formula & space group & case & method & remark & result \\
\hline
Ag diffusion along the coincidence interface of Cu(111) with bcc Ta(110) & - & near-coincidence match 14:10, rotated through 10.2°, Ta layer strained in plane by 3.1% and -2.7% & PBEsol & the same calculation in r2SCAN missed its lab check; an idealized interface & diffusion activation energy along [$\bar{1}$01], including any defect formation 1.58 eV; diffusion activation energy along [1$\bar{2}$1], including any defect formation 1.58 eV; change in diffusion activation energy from bulk to boundary (direction of lowest activation energy) -0.34 eV; Q$_{gb}$,min − Q$_{bulk}$ + E$_{seg}$ -0.51 eV \\
NbB$_{2}$ & P6/mmm & Al diffusing by the vacancy mechanism, Nb-site substitutional–vacancy pair, vacancy also on the Nb site & r2SCAN & not checked against measurements; the ideal crystal is unstable in this method & binding energy of the solute–vacancy pair (positive values mean binding) 0.05 eV \\
beta-Ga$_{2}$O$_{3}$ & - & H$_{\mathrm{i}}$–Fe$_{\mathrm{Ga}}$ center, charge 0, spin 2, on the Ga site with 6 O at a mean 2.00 Å, about C1 symmetry, nucleus: Fe with 6 O at 1.99 to 2.30 Å, part of the defect and with the most spin & HSE06 & - & integrated spin magnetization in the atom's Voronoi volume 3.705 electrons; N$_{s}$↑ − N$_{s}$↓ in the atom's PAW sphere 0.018 electrons; integrated p spin density inside the atomic PAW sphere 0.017 electrons; N$_{d}$↑ − N$_{d}$↓ in the atom's PAW sphere 3.636 electrons \\
*Ni(CH$_{2}$CHCH$_{2}$)(CH$_{2}$CHCH) decomposition to *Ni(CH$_{2}$CHCH$_{2}$) + *CH$_{2}$CHCH over the Ni/Si-terminated (010) facet of NiSi (lattice constants b < a < c) & - & - & harmonic transition-state theory on RPBE//rev-vdW-DF2 & - & log₁₀ of the forward rate constant k$_{f}$ (s⁻¹) at 200 °C 6.9; log₁₀ of the forward rate constant k$_{f}$ (s⁻¹) at 300 °C 8.0; log₁₀ of the forward rate constant k$_{f}$ (s⁻¹) at 400 °C 8.7; log₁₀(k_−1/s⁻¹), reverse step, per site with θ = 1 for each reacting adsorbate, T = 300 °C 0.6 \\
InP & - & Si$_{\mathrm{In}}$–Mg$_{\mathrm{In}}$ center, charge 0, Cs symmetry, local vibrational mode: the 11th highest of 12 found about its light atoms, in a phonon gap & r2SCAN & further local modes may be missing & fraction of the mode's kinetic energy on a P atom 2.32 Å from the defect's Si atom (smaller fraction of 2 such atoms) 0.03; angle between ⟨110⟩ and the displacement of the defect Mg atom 8 ° \\
Mo$_{3}$Si & Pm$\bar{3}$n & Na$_{\mathrm{Mo}}$ defect & r2SCAN & - & q$_{Bader}$(Na) 0.73 e; local magnetic moment on Na 0 μB; Ω$_{rel}$ 2.4 Å3; minimum Na-Mo distance 2.46 Å; minimum Na-Si distance 2.73 Å \\
near-interfacial V_O defect with one N atom added, a-HfO$_{2}$ on a-InGa$_{3}$Zn$_{2}$O$_{8}$ & - & distance from interface 1 into the amorphous HfO$_{2}$: 2.0 Å & HISS & one site in one model; one charge is only metastable; the defect moves or rebonds away from this site; includes a wider rearrangement of the stack; the same calculation in HSE06 missed its lab check & (+3/+2) charge transition level above the VBM of amorphous InGa$_{3}$Zn$_{2}$O$_{8}$ 3.85 eV \\
Ce-substituted perovskite BaTiO$_{3}$ (1 Ce on Ti sites per 8 formula units) & - & R3m symmetry, cell clamped at its zero-stress size and shape, pseudocubic a ≤ b ≤ c, single domain, T = 0 K & LDA & the same calculation in r2SCAN+rVV10 missed its lab check; the cell is polar, so this may be a frozen ferroelectric's response & dielectric constant along c between fields of ±1 MV/cm 42.6; P(1 MV/cm) − P(0) along c in the stiffer sense 3.10 μC cm⁻²; energy-storage density W at E = 1 MV/cm (E ∥ c, stiffer polarity) 1.51 J/cm³; P$_{ind}$ (1 MV/cm, c axis, softer polarity) 4.27 μC cm⁻²; electrostatic energy density stored under a field of 1 MV/cm applied in the softer sense of the c axis 2.35 J/cm³ \\
hydroxylated TiO$_{2}$ (anatase) (001), 4.7 terminal OH/nm^2 & - & reaction O-H* + GaMe3 → O-GaMe2* + CH4 (first ligand exchange), 1.28 nm² surface cell & transition-state theory on ωB97M-V//r2SCAN+rVV10 & r2SCAN+rVV10 missed its lab check on barriers & log10 of the reaction rate per free site in s⁻¹ from the gas at 1 Torr and 100 °C 1.7; log10 of the reaction rate per free site in s⁻¹ from the gas at 1 Torr and 200 °C 1.2; log10 of the reaction rate per free site in s⁻¹ from the gas at 1 Torr and 300 °C 0.8; log10 of the reaction rate per free site in s⁻¹ from the gas at 1 Torr and 400 °C 0.6; base-10 logarithm of the rate constant (s⁻¹) at 100 °C, with the adsorbed state as the initial state 3.6; base-10 logarithm of the rate constant (s⁻¹) at 200 °C, with the adsorbed state as the initial state 5.5 \\
amorphous InGaZnO$_{4}$ & - & O atom (bonded to 2 In, 1 Ga and 1 Zn; 2.72 Å from the defect) at an O vacancy holding one H (charge -1; as H on metal; the missing O was bonded to 3 In and 1 Zn; nearest metals In at 1.7 Å, Zn at 1.7 Å, In at 2.1 Å, In at 2.5 Å and Ga at 3.6 Å) & r2SCAN & such values missed their lab check; a learned potential made the glass; it may ionize in a larger cell; metals trap two of the electrons, and in HSE06 such forms are almost never as stable as charge +1; the sign means little, as η is near 1 & ¹⁷O NMR quadrupolar coupling parameter C_Q 2.49 MHz; EFG asymmetry parameter η 0.97 \\
Al(CH$_{3}$)$_{2}$Cl* + NiCl$_{2}$* -> Al(CH$_{3}$)$_{2}$Cl$_{2}$* + NiCl* on Al-terminated NiAl (100) & - & - & RPBE//rev-vdW-DF2 & this method puts whole depositions too far uphill & ΔE$_{rxn}$ (species adsorbed separately) 0.11 eV \\
Hf(CpH) adsorbed on Hf/N-terminated HfN(100) & - & - & rev-vdW-DF2 & some starts fell apart, so it may be short-lived & total net Bader charge summed over the adsorbate atoms -0.05 e; ΔΦ upon adsorption (1 adsorbate per 1.03 nm²) 0.43 eV; largest harmonic frequency of the adsorbed species 3136 cm-1 \\
β-Si$_{3}$N$_{4}$(0001) (NH$_{2}$: 6.0 nm⁻², NH: 6.0 nm⁻²) & - & etch step (*N)2(*NH)Si(CF3) + HF(g) → (*N)2(*NH)SiF + CHF3(g) (HF replacing CF3), 1.50 nm² surface cell & RPBE//r2SCAN+rVV10 & r2SCAN+rVV10 missed its lab check on barriers; a higher saddle may lie on the way; a lower path may exist & forward barrier from the adsorbed state 2.24 eV; ΔE‡ measured from the separated reactants 1.91 eV; activation energy of the reverse reaction starting from the adsorbed products 3.95 eV \\
an O vacancy with added NH near the interface of orthorhombic Hf0.5Zr0.5O2(100) on amorphous SiO2 & - & 0.3 Å into the orthorhombic Hf0.5Zr0.5O2 from interface 1 & r2SCAN & one site in one model; a metastable level in HSE06; the passivant doesn't stay bonded at the defect; a nearby site is lower; a lower state of another sort isn't counted; includes a wider rearrangement of the stack; its depth differs with its charge; the same calculation in HSE06 missed its lab check & E(+3/+2) − E$_{v}$, orthorhombic Hf$_{0.5}$Zr$_{0.5}$O$_{2}$ 1.49 eV \\
m-ZrO$_{2}$ & - & N$_{\mathrm{O}}$–Mg$_{\mathrm{Zr}}$ center, ground-state configuration in each charge state & r2SCAN & the supercell may bias an open shell's anisotropy; not checked against measurements & P$_{min}$ (q = 0), lowest principal value of the elastic dipole tensor P$_{ij}$ (P > 0 for expansion) -4.0 eV; intermediate principal elastic dipole component, charge 0 (sign convention: positive = expansive) 0.5 eV; maximum eigenvalue of the elastic dipole tensor P$_{ij}$ for q = 0 (positive = expansive) 5.7 eV \\
wurtzite AlN & P63mc & Ca on Al's site next to interstitial H, charge -1, spin 1/2, about Cs symmetry, nucleus: Ca with 4 N at 2.19 to 2.24 Å and 1 H at 2.27 Å, part of the defect, 2.27 Å from the atom with the most spin & HSE06 & this charge is never the stable one; the isotropic part lacks core polarization & isotropic hyperfine coupling constant a$_{iso}$ of ⁴³Ca 3.14 MHz; anisotropic ⁴³Ca hyperfine constant b (A∥ = a + 2b) 0.04 MHz \\
wurtzite GaN & P63mc & Li on Ga's site next to interstitial F, charge -2, spin 1/2, about Cs symmetry, nucleus: N with 4 Ga at 1.93 to 1.97 Å, 2.76 Å from the atom with the most spin & HSE06 & - & ¹⁴N isotropic hyperfine coupling constant 13.2 MHz; dipolar hyperfine coupling T of ¹⁴N (A∥ = A$_{iso}$ + 2T) 3.61 MHz; C$_{Q}$(¹⁴N) 0.21 MHz; EFG asymmetry parameter η 0.60; integrated spin magnetization in the atom's Voronoi volume 0.065 electrons; N$_{s}$↑ − N$_{s}$↓ in the atom's PAW sphere 0.005 electrons \\
ZnSe & - & V$_{\mathrm{Se}}$–N$_{\mathrm{Se}}$ center, charge -1, Cs symmetry, local vibrational mode: the highest of 4, mainly a stretch of Zn-N & PBEsol at r2SCAN's lattice & the structure may be metastable in r2SCAN & ω$_{harm}$ (64-site cell, 1 k-point) 583 cm-1 \\
F_O in amorphous In-Ga-Zn-O (In:Ga:Zn = 1:3:2) & - & q = +1, F present as a fluoride ion with F–In 2.11 Å, F–In 2.16 Å, F–Ga 2.31 Å & r2SCAN & a learned potential made the glass; it settled at another place or with other bonds & highest harmonic wavenumber of the defect with the host atoms frozen 462 cm-1; net charge on that F (Bader partitioning) -0.79 e \\
CdTe & F-43m & in hydrostatic tension & PBEsol & past the first instability in r2SCAN & negative pressure −P at an average linear strain of 12% 6.17 GPa; negative pressure −P at an average linear strain of 14% 6.26 GPa; negative pressure −P at an average linear strain of 16% 6.22 GPa; negative pressure −P at an average linear strain of 18% 6.10 GPa \\
CCCCC adsorbed on Al/Cu-terminated η2-CuAl(001) (axes b < c < a) & - & - & r2SCAN+rVV10//rev-vdW-DF2 & the same calculation in rev-vdW-DF2 missed its lab check & formation energy relative to CH$_{4}$(g) and H$_{2}$(g) 10.60 eV \\
ZrSi$_{2}$ & Cmcm & free-standing (001) slab, 1.1 nm thick,, 6-atomic-layer-thick film & r2SCAN & this method missed its lab check on elements' work functions & WF 4.34 eV \\
α-cristobalite SiO2(101) with 4.9 single silanols per nm² & - & band of the antisymmetric Si-C stretch of CH3 bonded to Si (mixed with the rock of CH3 bonded to Si; 2 modes per cell) at the reacting site before the step O-SiMe3* + AlCl3 → O-AlCl2* + SiMe3Cl (earlier: SiMe3(NMe2) binds at O-H and loses NMe2 as HNMe2), 1.6 nm² cell & r2SCAN+rVV10 & - & average length of the stretching bonds 1.860 Å; Cartesian force constant of the bonded pair projected onto the bond axis 15.3 eV/Å² \\
reaction Co(Me-amd)2(g) + 2 SiH4(g) → CoSi2(s) + 2 CH3CHNCH3(g) + 2 HCN(g) + 5 H2(g) & - & Me-amd: N,N'-dimethylacetamidinate & ωB97M(2) with measured sublimation enthalpies and rev-vdW-DF2's formation energy of the solid & the same calculation in ωB97M-V missed its lab check & ΔH$_{r}$ at 298 K 0.31 eV \\